DFT results

| Formula | Symmetry | Case | expt. | Method | Remark | Result |
|---|---|---|---|---|---|---|
| titanium nitride | - | +1% [001] uniaxial strain | unstrained TiN (cubic, Fm-3m): density = 5.4 g/cm³ (293 K) | PBE | - | density 5.329 g/cm³; mean distance to the nearest neighbour 2.120 Å; shortest distance from N to its first shell of neighbours 2.120 Å; longest distance from N to its first shell of neighbours 2.145 Å; mean transverse strain -0.177 % |
| In2AlAsSb2 | P3m1 | -0.8% biaxial strain in the (0001) plane | - | r²SCAN+SOC | doubtful | density of states within about 0.2 eV of the Fermi level 0.022 states/eV per atom |
| As1 Ga1 In1 Sb1 | Pmm2 | (001) in-plane biaxial strain of +2.4% | - | PET-MAD-S 1.6 (machine-learned potential) | without LO-TO splitting | top optical phonon 217 cm⁻¹ |
| Br1 Cl1 N2 Zr2 | Pmm2 | - | - | PBE+D3(BJ) | doubtful | hole mass (harmonic mean over directions) 0.682 m_e |
| Zr3C2 | P63/mmc | - | - | PET-MAD-S 1.6 (machine-learned potential) | without LO-TO splitting | top optical phonon 583 cm⁻¹ |
| Hf3 Si8 Ti5 | Pm | (001) in-plane biaxial strain of +0.5% | - | PBE | - | volume 15.9 Å³ per atom |
| Cu1 O6 Pb2 Te1 | I4/m | - | - | r2SCAN | - | mean electron mass 1.59 electron masses |
| TaNb5C6 | P-6 | -2% biaxial strain in the (0001) plane | - | r2SCAN | - | lattice constant a 5.205 Å; lattice constant c 6.094 Å; density 8.333 g/cm³; strain normal to the (0001) plane 1.520 % |
| CoPtPdRu | Pmmm | - | - | PBE | - | volume 14.1 Å³ per atom |
| ScInO3 | R-3 | -0.5% biaxial strain in the (0001) plane | - | PBEsol | without LO-TO splitting | top optical phonon 611 cm⁻¹ |
| W4Se7Te | P3m1 | -1% biaxial strain in the (0001) plane | - | PBE+D3(BJ) | - | energy relative to the unstrained cell 2.988 meV/atom; mean in-plane stress, positive in tension -2.325 GPa |
| zinc-blende mercury selenide | - | (001) in-plane biaxial strain of +4.5% | - | PBEsol | - | lowest optical phonon at the zone centre (negative if imaginary) 109.3 cm⁻¹ |
| CuPt-ordered AlGaAs2 | R3m | - | - | PBE | without LO-TO splitting | top optical phonon 348 cm⁻¹ |
| O4 Ta1 Ti1 | Cmmm | - | - | PBEsol | - | volume 11.1 Å³ per atom |
| Cd1 Hg1 S4 Zn2 | P3m1 | +2.4% (0001) biaxial strain, out-of-plane dimension fixed | - | PBE | - | energy relative to the unstrained cell 9.946 meV/atom; mean in-plane stress, positive in tension 2.812 GPa |
| HfZr2N3 | C2/m | C2/m order with 44% unlike pairs | - | PET-OMAD-S (machine-learned potential) | - | volume 11.6 Å³ per atom |
| zinc-blende InAs | F-43m | +1.5% uniaxial strain along [111], other dimensions held | unstrained InAs (F-43m): band gap = 0.35 eV (298 K) | PBE0 | - | theoretical smallest direct gap 0.424 eV |
| MgAgAs-type TiPtGe | - | - | - | r2SCAN | without LO-TO splitting | top optical phonon 251 cm⁻¹ |
| K1 La1 O4 Zr1 | P4/nmm | using the KLaTiO₄ cell parameters | - | HSE06 | - | theoretical smallest direct gap 4.979 eV |
| Co1 Pt1 Si2 | P2₁ | (001) in-plane biaxial strain of -1% | - | MACE-MPA-0 (machine-learned potential) | - | energy relative to the unstrained cell 0.593 meV/atom; mean in-plane stress, positive in tension -0.741 GPa |
| Al2 Co2 Pt1 | I4/mmm | - | - | LAK | doubtful: it includes the strain energy of another functional's geometry | energy of formation -0.56 eV per atom |
| Cs2PbF6 | Fm-3m | - | - | PET-MAD-S 1.6 (machine-learned potential) | - | longitudinal speed of sound in a polycrystal 2.604 km/s; transverse speed of sound in a polycrystal 1.651 km/s; elastic Debye temperature 192.1 K |
| Hf1 Pt1 | Pm3̄m | using the HfRu cell parameters | - | PBEsol | without LO-TO splitting | top optical phonon 137 cm⁻¹ |
| Ga1 In1 O3 | R3c | (0001) in-plane biaxial strain of +0.8% | unstrained Ga1 In1 O3 (β-Ga2O3 type, C2/m): band gap = 3.3 eV (approximate) | PBE | - | theoretical band gap 1.68 eV |
| LaPd2Ge2 | I4/mmm | - | - | PET-MAD-S 1.6 (machine-learned potential) | - | volume 19.3 Å³ per atom |
| C2 Ge2 Hf1 Si3 | Cm | - | - | MACE-MPA-0 (machine-learned potential) | - | bulk modulus 106 GPa |
| Mo3 P4 V1 | Pmm2 | - | - | PBE | - | volume 14.3 Å³ per atom |
| Na2H3CO4F | P21/m | - | - | HSE06@PBE | - | theoretical band gap 7.16 eV |
| Hg3 Se2 Sn2 Te3 | I4mm | pressure: 2 GPa | - | PBE | - | lattice constant a 4.245 Å; lattice constant c 30.59 Å; density 8.313 g/cm³; mean distance to the nearest neighbour 2.925 Å; mean distance from the Hg site to its 6 nearest neighbours 3.019 Å |
| indium monoselenide | I4/mcm | -3% strain along the [001] axis, no transverse cell relaxation | - | rev-vdW-DF2 | - | energy relative to the unstrained cell 5.875 meV/atom; uniaxial stress, positive in tension -2.272 GPa |
| CdPbSeTe | P3m1 | - | - | PBE | - | hole mass (harmonic mean over directions) 0.429 m_e |
| Cd2 Mg1 Se1 Te2 | P3m1 | - | - | revPBE+D3(BJ) | - | energy of formation -0.46 eV per atom |